Zn diffusion along the Σ3(111)[1-10] symmetric tilt GB in fcc Cu was studied in RPBE (remark: the same calculation in r2SCAN missed its lab check), where its segregation energy from its most stable site in bulk Cu (negative if bound) equals 0.00 eV.